DFT results

Task: estimate the r2SCAN+rVV10 result for Pd6Se (Pnma).
Answer: ρ 10.85 g/cm^3, energy relative to competing phases 87 meV per atom, cohesion energy 4.24 eV per atom and total DOS at the Fermi energy 0.67 per eV per atom